crystal; space group; case; functional; remark; result
AuRhS2; R-3m, No. 166; -; MACE-MPA-0 (machine-learned potential); -; "Voigt–Reuss–Hill shear modulus 25.64 GPa; E_VRH 69.52 GPa; elastic stiffness c11 101.3 GPa; elastic stiffness c12 39.93 GPa; elastic stiffness c13 69.85 GPa; elastic stiffness c33 247.3 GPa"
FeCo2AlC; P4/mmm, No. 123; +2% biaxial strain in the (100) plane, other dimensions held; HSE06; doubtful: the reference from which the result counts may be unsound; softest optical mode frequency at q = 0 (negative if unstable) -75.62 cm^-1